Simulation summary

a-Ta2O5 (4.7 OH/nm²) bearing O-MoO2Cl* from O-H* + MoO2Cl2 → O-MoO2Cl* + HCl, reaction MoO2Cl* + H2 → MoHOCl(OH)*, surface cell area 1.27 nm², p = 10 Pa by transition-state theory on r2SCAN+rVV10 (remark: not checked against measurements; one patch of a glass that a learned potential made; the adsorbed and transition states count from slightly different forms of the surface; the precursor's own reaction is doubtful; the reference surface relaxed to a lower form; the slab has a lower form; with estimated vibrations) -> log10 of the prefactor of the reaction from the adsorbed state in s⁻¹ (250 °C) 10.6, log10 of the rate constant of the reaction from the adsorbed state in s⁻¹ (250 °C) -3.7
amorphous InGaZnO4 (cooled at 3 K/ps), Zn atom (bonded to 4 O; 2.79 Å from the defect) at interstitial H (charge +1; as a hydroxyl; nearest metals Zn at 2.4 Å, Zn at 2.5 Å, In at 2.7 Å, Ga at 2.7 Å and Zn at 2.8 Å) by HSE06 on r2SCAN geometries (remark: such values missed their lab check; a learned potential made the glass; includes a lasting rearrangement of the glass) -> quadrupole coupling C_Q of ⁶⁷Zn -15.6 MHz
Ru (P63/mmc), free-standing 0.44 nm diameter [2-1-10] nanowire, 3 atoms per repeat, 300 K, current along the wire by RPBE on rescaled r2SCAN geometries (remark: not checked against measurements) -> ballistic conductance (Fermi level shifted by -0.2 eV) 2.64 G₀, ballistic conductance (Fermi level shifted by -0.1 eV) 3.21 G₀, ballistic conductance (Fermi level shifted by +0.1 eV) 4.27 G₀, ballistic conductance (Fermi level shifted by +0.2 eV) 5.66 G₀
SiH3SiH(g) dissociating to SiH(g) and SiH3(g) by r2SCAN-D4//ωB97X-D3(BJ) (remark: not checked against measurements) -> bond dissociation energy at 0 K 2.48 eV
the gas-phase dissociative electron attachment e⁻ + MoBr3 → MoBr2 + Br⁻ by PBE0-D3(BJ)//ωB97X-D3(BJ) (remark: not checked against measurements) -> thermochemical threshold energy at 0 K 0.06 eV
tetragonal (P42/nmc) ZrO2 with Ge on 6.25% of the cation sites and uncompensated vacancies on 1.56% of the O sites, stress-free, one quasi-random Zr30Ge2O63 cell by DFT (r2SCAN) (remark: the same calculation in r2SCAN+rVV10 missed its lab check) -> mean static permittivity (at fixed strain) 41.9, lowest principal static permittivity (at fixed strain) 19.8, middle principal static permittivity (at fixed strain) 49.6, highest principal static permittivity (at fixed strain) 56.3
Al6 Re1 (Cmcm), aluminum vacancy, Al 8e site by LAK + defect scattering theory (remark: not checked against measurements; only the initial slope, as a whole at.% may add far less; may not be converged with the cell's size) -> residual resistivity in the dilute limit (averaged over directions) 49.1 μΩ cm per at.%
the reaction SiFN(CH3)2* → SiN(CH3)2* + F* on Si-terminated PtSi(011) (axes b < a < c) by RPBE//rev-vdW-DF2 -> activation barrier from the adsorbed reactant 0.87 eV